{"compound": "PdCo3SiGe3(010) slab", "space_group": "Cm", "system": "d_slab = 5.4 Å", "method": "HSE06", "remark": "doubtful: it includes the strain energy of another functional's geometry", "surface energy γ [J/m²]": 1.52}
{"compound": "ferroelectric LiTaO3", "system": "substitutional antimony impurity at the tantalum site (Sb_Ta), 1 of 14 replaced", "method": "HSE06", "a-axis length [Å]": 5.137, "c-axis length [Å]": 13.76, "average distance from the dopant site to its 6 nearest neighbors [Å]": 1.978, "relative change in volume per atom [%]": -0.239}
{"compound": "ordered Ga0.2Al0.8P0.4As0.6", "space_group": "Imm2", "system": "neutral phosphorus vacancy (V_P) (next to 4 Al), 30-atom host supercell, chemical potentials taken from the elemental phases", "method": "BEEF-vdW", "defect formation energy [eV]": 4.32}
{"compound": "Pb3SSe2(010) slab", "space_group": "P2_1/m", "system": "d_slab = 6.4 Å", "method": "WC", "calculated electronic band gap [eV]": 0.71}
{"compound": "Sc8Pd4AgHgIn2", "space_group": "P2/m", "method": "HSE06", "calculated electronic band gap [eV]": 0.00}
{"compound": "Ga4NP2Sb(11-20) slab", "space_group": "P3m1", "system": "d_slab = 5.7 Å", "method": "HSE06", "electron affinity (EA) [eV]": 4.08}
{"compound": "ordered Sn0.125Ge0.75Si0.125", "space_group": "R3", "system": "neutral tin vacancy (V_Sn), 32-atom host supercell, chemical potentials taken from the elemental phases", "method": "PBEsol", "defect formation energy [eV]": 1.45}
{"compound": "Ta8Zn(100) slab", "space_group": "I4/mmm", "system": "d_slab = 9.6 Å", "method": "r2SCAN", "workfunction [eV]": 3.89}
{"compound": "ScPd6Ga2", "space_group": "C2/m", "system": "(110) surface, 7.7 Å film", "method": "HSE06", "near-Fermi-level density of states (DOS, window half-width ≈ 0.2 eV) [states/eV per atom]": 0.403}
{"compound": "ordered Zr0.5Ti0.5TaSi4", "space_group": "Amm2", "system": "neutral antisite silicon on the tantalum sublattice (Si_Ta), 36-atom simulation cell", "method": "r2SCAN", "mean radial shift ⟨Δr⟩ of the defect's first neighbours (negative if inward) [Å]": -0.030, "largest displacement magnitude among host-lattice atoms [Å]": 0.189}
{"compound": "NiMoAlB2", "space_group": "C2/m", "method": "PBEsol", "calculated electronic band gap [eV]": 0.00}
{"compound": "Ag3Al2GaS6", "space_group": "P31m", "method": "vdW-DF3-opt2", "G_VRH [GPa]": 29.46, "Hill-averaged Young's modulus [GPa]": 78.47, "highest phonon frequency at q = 0 for the cell used in the calculation [1/cm]": 409.9, "Poisson's ratio (Voigt–Reuss–Hill average)": 0.332, "longitudinal acoustic velocity (polycrystalline average) [km s⁻¹]": 4.948, "transverse wave speed c_T in a polycrystalline solid [km s⁻¹]": 2.482}
{"compound": "YHfNi", "space_group": "P4/nmm", "system": "neutral Y vacancy, 24-atom cell", "method": "r2SCAN", "largest displacement magnitude among host-lattice atoms [Å]": 0.232}
{"compound": "Pd8GaGe2(001) slab", "space_group": "Immm", "system": "d_slab = 5.8 Å", "method": "HSE06", "remark": "doubtful: it includes the strain energy of another functional's geometry", "surface energy γ [J/m²]": 1.34}
{"compound": "Ti6CrMn2Ir3", "space_group": "Cmmm", "method": "HSEsol", "near-Fermi-level density of states (DOS, window half-width ≈ 0.4 eV) [states/eV per atom]": 0.339}
{"compound": "Sr6SiSn2", "space_group": "P-62m", "method": "PET-MAD-S 1.6 (machine-learned potential)", "elastic stiffness c44 [GPa]": 23.98, "Poisson's ratio (Voigt–Reuss–Hill average)": 0.262, "longitudinal acoustic velocity (polycrystalline average) [km s⁻¹]": 3.623, "transverse wave speed c_T in a polycrystalline solid [km s⁻¹]": 2.059, "Θ_D (elastic) [K]": 205.2}
{"compound": "MgHf4N5(100) slab", "space_group": "I4/m", "system": "d_slab = 10.6 Å", "method": "PBEsol", "workfunction [eV]": 2.47}
{"compound": "VSi2", "space_group": "P3_212", "system": "substitutional lead impurity at the vanadium site (Pb_V), 1 of 9 replaced", "method": "HSE06", "near-Fermi-level density of states (DOS, window half-width ≈ 0.4 eV) [states/eV per atom]": 0.313}
{"compound": "ordered W0.5Mo0.5Pt", "space_group": "Pm", "system": "substitutional tantalum impurity at the molybdenum site (Ta_Mo) (next to 2 Mo, 8 Pt and 2 W), 1 of 8 replaced", "method": "r2SCAN+SOC", "near-Fermi-level density of states (DOS, window half-width ≈ 0.4 eV) [states/eV per atom]": 0.734}
{"compound": "CuPtF6", "space_group": "P-1", "system": "Cr substituting for Pt, 1 in 6", "method": "HSE06", "ΔE_sub [eV]": -5.62}
{"compound": "Nb3Ru4In", "space_group": "R-3m", "system": "substitutional cobalt impurity at the ruthenium site (Co_Ru) (next to 1 In, 7 Nb and 6 Ru), 1 of 16 replaced", "method": "r2SCAN+rVV10+SOC", "near-Fermi-level density of states (DOS, window half-width ≈ 0.4 eV) [states/eV per atom]": 0.702}
{"compound": "Pt5Cu7", "space_group": "C2/m", "system": "neutral O interstitial, 36-atom cell", "method": "r2SCAN", "near-Fermi-level density of states (DOS, window half-width ≈ 0.4 eV) [states/eV per atom]": 0.626}
{"compound": "Cu2FeAlO4", "space_group": "P-3m1", "system": "(11-20) surface, 7.0 Å film", "method": "BEEF-vdW", "remark": "doubtful: the run may have ended in a false, metastable or unconverged electronic or spin state", "E_vac − E_VBM [eV]": 4.92}
{"compound": "InGaO2", "space_group": "R-3m", "system": "(11-20) surface, 6.0 Å film", "method": "r2SCAN", "electron affinity (EA) [eV]": 4.35}
{"compound": "KLaSSe", "space_group": "R3m", "method": "PBEsol", "enthalpy of formation [eV/atom]": -1.86}
{"compound": "Mg3PtPd2(101) slab", "space_group": "P4/mmm", "system": "d_slab = 11.5 Å", "method": "HSE06", "calculated electronic band gap [eV]": 0.00}
{"compound": "HfZr3Au2", "space_group": "P4mm", "system": "(110) surface, 4.6 Å film", "method": "PBEsol", "surface energy γ [J/m²]": 1.84}
{"compound": "Na4La2TcReN8", "space_group": "C2", "method": "PET-OMat-S (machine-learned potential)", "highest phonon frequency at q = 0 for the cell used in the calculation [1/cm]": 921.2}
{"compound": "La3YGa4", "space_group": "P4/mmm", "system": "neutral La-on-Y antisite, 32-atom cell", "method": "PBEsol", "near-Fermi-level density of states (DOS, window half-width ≈ 0.4 eV) [states/eV per atom]": 0.624}
{"compound": "ordered NbW0.5Mo0.5(110) slab", "space_group": "P4/mmm", "system": "d_slab = 6.8 Å", "method": "HSE06", "workfunction [eV]": 4.73}
{"compound": "Sc3Ni3Li2ZnAl3", "space_group": "Imm2", "method": "optB88-vdW", "remark": "doubtful: it includes the strain energy of another functional's geometry", "enthalpy of formation [eV/atom]": -0.50}
{"compound": "ordered In0.8Al0.2Sb(100) slab", "space_group": "I-4m2", "system": "d_slab = 4.6 Å", "method": "PBEsol", "E_vac − E_VBM [eV]": 4.86}